First-principles data

SOGGA11 gives Zr₂Hf₂C₃O (R3̄m) (at 5 GPa) a DOS near EF (about ±0.2 eV) of 0.287 states/eV per atom.
SG4 predicts that TaNb3B4 (Pm-3m) (+0.8% uniaxial strain along [110]) has a DOS near EF (about ±0.2 eV) of 0.214 states/eV per atom, an E_strain of 0.839 meV/atom and an axial stress under uniaxial loading (tensile positive) of 2.892 GPa.
PBEsol gives the Ti-Ta-Nb-Co compound TiTaNbCo (F4̄3m) (on the lattice of TiTaMoCo) a DOS near EF (about ±0.2 eV) of 0.897 states/eV per atom, a Fermi velocity averaged over the Fermi surface of 2.695 10⁵ m/s, a GH of 81.82 GPa, an E_VRH of 217.7 GPa, an elastic constant C11 of 358.7 GPa and an elastic constant C12 of 140.9 GPa.
HSEsol predicts that hafnium molybdenum tungsten nitride (HfMoWN₃) (Imm2) (at 7.5 GPa) has a DOS near EF (about ±0.2 eV) of 0.359 states/eV per atom.
HLE17 gives lutetium iron cobalt carbide (LuFe₂CoC) (P4/mmm) a DOS near EF (about ±0.2 eV) of 1.124 states/eV per atom, a spin polarization around the Fermi energy of -61.94 % and a maximum local spin moment of 2.498 μB.
PBEsol gives the Pt-Pd-Co compound Pt₃PdCo₄ (P4mm) (no spin) a DOS near EF (about ±0.2 eV) of 2.407 states/eV per atom.
PBEsol predicts that platinum palladium arsenide (PtPd₅As) (P4/mmm) has a DOS near EF (about ±0.2 eV) of 0.707 states/eV per atom.
PBEsol gives europium bismuth antimonide (Eu₂BiSb₂) (Immm) (at 0.5 GPa) a DOS near EF (about ±0.2 eV) of 1.947 states/eV per atom, a spin polarization around the Fermi energy of 82.33 % and a maximum local spin moment of 6.519 μB.
r2SCAN gives the Ca-Au-Ga-Al compound Ca₂Au₂Ga₃Al (Cm) a DOS near EF (about ±0.2 eV) of 0.283 states/eV per atom.
AM05 predicts that Zr2SiGe3 (C2) has a DOS near EF (about ±0.2 eV) of 0.337 states/eV per atom.
AM05 predicts that calcium iridium lithium silicide (Ca₂Ir₄LiSi₃) (P4̄m2) has a DOS near EF (about ±0.2 eV) of 0.341 states/eV per atom.
rVV10 predicts that VNbS₂Se₂ (P3̄m1) has a DOS near EF (about ±0.2 eV) of 0.603 states/eV per atom, a spin polarization around the Fermi energy of 4.10 %, a maximum local spin moment of 0.818 μB, a magnetocrystalline anisotropy constant K (K > 0 for an easy axis) of -0.341 MJ/m³, a local orbital moment on the most magnetic species of -0.010 μB and a GH of 26.69 GPa.
PBEsol gives the W-Ni-Pt compound W₂NiPt (Pmmm) a DOS near EF (about ±0.2 eV) of 0.717 states/eV per atom, a Fermi velocity averaged over the Fermi surface of 3.771 10⁵ m/s, a GH of 110.3 GPa, an E_VRH of 295.2 GPa, a Poisson's ratio (Hill) of 0.338 and a longitudinal acoustic velocity (polycrystalline average) of 4.968 km/s.
r2SCAN gives the Pt-Ag compound Pt₃Ag₇ (C2/m) (+1.5% biaxial strain in the (001) plane) a DOS near EF (about ±0.2 eV) of 0.304 states/eV per atom, an E_strain of 3.900 meV/atom and a mean in-plane stress σ∥ (positive = tensile) of 2.584 GPa.
PBEsol gives the Ti-W-Cu compound Ti₂W₂Cu₃ (P3m1) a DOS near EF (about ±0.2 eV) of 0.815 states/eV per atom.
MS2 predicts that the Ca-Au-Al compound Ca₂Au₅Al₂ (P4/mmm) (-1% biaxial strain in the (100) plane) (remark: doubtful) has a DOS near EF (about ±0.2 eV) of 0.418 states/eV per atom.